Computed values

orthorhombic Ti5Cu(100) (Cmmm, orthorhombic), d_slab = 4.0 Å by TM -> work function φ 3.78 eV
ordered AuBr0.5I0.5, Zn at the Au position (ZnAu) in a sheet, 25% Zn doping by hybrid DFT (HSE06) (remark: doubtful) -> work function φ 4.85 eV
tetragonal ordered Sc0.25In0.5Al0.25N(100) (I-4, tetragonal), d_slab = 7.2 Å by r²SCAN+D3(BJ) -> work function φ 5.55 eV
Fe2IrRh6 (C2/m), (001) surface, 19.3 Å film by DFT (r2SCAN) -> work function φ 4.97 eV
BaCa2Mg, (110) film, about 12 Å thick (on the ordered crystal's own axes) by hybrid DFT (HSE06) -> work function φ 2.65 eV
tetragonal CaAu2GaAl(100) (I-4m2, tetragonal), d_slab = 8.3 Å by AM05 -> work function φ 3.61 eV
Sr2Ir2Sn (C2/c), (100) surface, 9.9 Å film by r²SCAN+SOC -> work function φ 2.99 eV
Mg2Zr2Zn, (001)-oriented film, approximately 10 Å thick, indexed in the ordered unit cell, with In on the outermost Mg sites by vdW-DF2 -> work function φ 4.82 eV
Zr2PtGe, (010) film, about 8 Å thick (on the ordered crystal's own axes), with Au for the outermost Pt by DFT (PBEsol) -> work function φ 3.88 eV
MoAs2 (C2/m), (110) surface, 6.1 Å film by hybrid DFT (HSE06) -> work function φ 4.78 eV
monoclinic Co4PtNi8(100) (C2/m, monoclinic), d_slab = 7.8 Å by DFT (r2SCAN) -> work function φ 4.42 eV
trigonal Hf3NbC2Si2(11-20) (P3m1, trigonal), d_slab = 8.0 Å by hybrid DFT (HSE06) -> work function φ 3.43 eV
V3S2, Ti at the vanadium position (Ti_V) (13-fold site) in a sheet, 16.7% Ti doping by DFT (r2SCAN) (remark: doubtful) -> work function φ 4.29 eV
trigonal LaYGa2Al2(11-20) (P-3m1, trigonal), d_slab = 8.6 Å by DFT (LDA) -> work function φ 4.10 eV
NiAs-type TiS(11-20), d_slab = 11.2 Å by DFT (PBEsol) -> work function φ 3.73 eV
monoclinic Sc3PdGe3(100) (C2/m, monoclinic), d_slab = 9.5 Å by optPBE-vdW -> work function φ 3.86 eV
V8Au (I4/mmm), (101) surface, 8.7 Å film by hybrid DFT (HSE06) -> work function φ 3.72 eV
Co3Pt3Ni (R3m), (11-20) surface, 5.3 Å film by DFT (r2SCAN) -> work function φ 4.83 eV
orthorhombic Nb2CN(110) (Cmc21, orthorhombic), d_slab = 12.4 Å by DFT (LDA) -> work function φ 3.36 eV
trigonal Au3CuIn2Sn6(10-10) (P-3m1, trigonal), d_slab = 11.4 Å by DFT (PBEsol) -> work function φ 4.16 eV
rhombohedral Ag2GaAl4(11-20) (R-3m, rhombohedral), d_slab = 7.5 Å by hybrid DFT (HSE06) -> work function φ 4.26 eV
Sc2Ni6Si, (0001)-oriented film, approximately 11 Å thick, indexed in the ordered unit cell, with Fe on the outermost Ni sites by DFT (r2SCAN) -> work function φ 4.53 eV
tetragonal BaPt4Si4(100) (I4/m, tetragonal), d_slab = 4.2 Å by optPBE-vdW -> work function φ 4.66 eV
monoclinic NbWPd2Si2(010) (P21/m, monoclinic), d_slab = 5.5 Å by hybrid DFT (HSE06) -> work function φ 4.54 eV
orthorhombic Ga2AlN3(110) (C2221, orthorhombic), d_slab = 4.2 Å by DFT (PBEsol) (remark: doubtful) -> work function φ 5.62 eV
orthorhombic NbRuP(001) (Pnma, orthorhombic), d_slab = 7.1 Å by DFT (r2SCAN) -> work function φ 4.07 eV
Pd8AuIn2 (Immm), (001) surface, 6.0 Å film by DFT (PBEsol) -> work function φ 4.80 eV
tetragonal WCr(001) (P4/nmm, tetragonal), d_slab = 6.0 Å by hybrid DFT (HSE06) -> work function φ 4.53 eV
tetragonal WPt2Ni(100) (I4/mmm, tetragonal), d_slab = 7.6 Å by MGGAC -> work function φ 5.43 eV
ZrPd2Al5, (100)-oriented film, thickness t ≈ 10 Å (ordered-cell indices) by BEEF-vdW -> work function φ 4.65 eV
μ-Ta7Ni6(10-11), d_slab = 12.5 Å by DFT (PBEsol) -> work function φ 4.38 eV
trigonal Fe2Co3Ge(10-10) (P-3m1, trigonal), d_slab = 6.9 Å by hybrid DFT (HSE06) -> work function φ 4.32 eV